DSH gives FeSi2 (Cmce) (-3% biaxial strain in the (010) plane) a computed band gap of 1.5 eV. Measurements on unstrained FeSi2 (orthorhombic β, Cmce) find a band gap of 0.85 eV (298 K, direct). HSE06 hybrid DFT gives orthorhombic Ca2BiTlS5 (Cmc21) (under 6 GPa) a computed band gap of 1.4 eV.